Calculated properties

| formula | space group | theory | magnetic moment [μB per atom] | observed |
|---|---|---|---|---|
| γ′-Ni3Al | Pm-3m | r²SCAN | 0.23 | saturation moment per atom 0.0575 μB (L12) |